DFT results

formula  symmetry  system  method  ΔE vs. the undeformed cell [meV/atom]  axial stress under uniaxial loading (tensile positive) [GPa]
RuCoNiSi6  P3m1  +2% uniaxial strain along [11-20], other dimensions held  PET-OMat-S (machine-learned potential)  3.245  3.847